Calculated properties

MnFeSi$_{2}$ [P4/mmm] by r2SCAN => bulk modulus K 251 GPa
Zr$_{8}$Zn [I4/mmm] by r2SCAN => ε″ (interband, 3 eV) 17, ε″ (interband, 5 eV) 7.0
Ca$_{2}$MnNi$_{3}$As$_{4}$ [P$\bar{4}$m2] by r2SCAN => bulk modulus K 96 GPa
La$_{2}$Rh$_{4}$Sb$_{3}$ [Cmce] by r2SCAN => average atomic basin volume of lanthanum from Bader analysis 21.1 Å3, average atomic basin volume of rhodium from Bader analysis 19.8 Å3, average atomic basin volume of antimony from Bader analysis 21.4 Å3
MgGa5Al [P4/mmm] by r2SCAN => Fermi-level DOS projected onto Ga 4s orbitals (per eV per Ga atom) 0.095, Fermi-level DOS projected onto Ga 4p orbitals (per eV per Ga atom) 0.27, Fermi-level DOS projected onto Al 3p orbitals (per eV per Al atom) 0.20
CeMgNi$_{2}$As$_{2}$ [P$\bar{3}$m1] by r2SCAN => net spin moment 0.00 μB/atom
Ca2Cu4ZnGe3 [P-4m2] by r2SCAN => λ at the reflectance dip 400 nm, reflectance at the local minimum of the reflection spectrum 36 %
Mn$_{3}$TiP$_{6}$Te$_{2}$O$_{24}$ [R3] by r2SCAN+U => depth of the other spin channel's band edge below the valence band maximum 0.05 eV, conduction band edge splitting ΔE$_{c}$ between spin channels 0.00 eV
Mg$_{5}$ZnO$_{6}$ [C2/m] by r2SCAN => electric field gradient (EFG) V$_{zz}$ at zinc nuclei 0.32 ×10²¹ V/m², η$_{Q}$(Zn) 0.29, absolute value of eQV_zz/h at the zinc nucleus 0.958 MHz, position of the highest-frequency peak in the zinc NQR spectrum 0.283 MHz
C18H32Cl2CoN12O4 [P-1] by r2SCAN+rVV10 => closest O–H contact distance 0.97 Å, closest N–H contact distance 1.02 Å, closest C–H contact distance 1.08 Å, closest C–N contact distance 1.32 Å, closest H–Cl contact distance 2.11 Å, closest Co–N contact distance 2.13 Å
La$_{2}$MgCBi [P4/mmm] by r2SCAN+rVV10 => stiffness coefficient c$_{11}$ 140 GPa, stiffness coefficient c$_{12}$ 28.6 GPa, stiffness coefficient c$_{13}$ 43.0 GPa, stiffness coefficient c$_{33}$ 124 GPa, stiffness coefficient c$_{44}$ 53.7 GPa, stiffness coefficient c$_{66}$ 29.5 GPa
Y2CuSi [P21/m] by r2SCAN => density of states at the Fermi level 0.51 per eV per atom